We ran r2SCAN+rVV10 on the etch step (*Ge)(*GeH)2GeH + HCl(g) → (*GeH)2GeHCl + *GeH (HCl breaking the Ge-Ge back bond) on Ge(110) surface with each topmost Ge atom bonded to one H atom (simulation box with 1.36 nm² in-plane area) and found that its length of the newly formed Ge–Cl bond in the product is 2.19 Å and its length of the newly formed Ge–H bond in the product is 1.54 Å.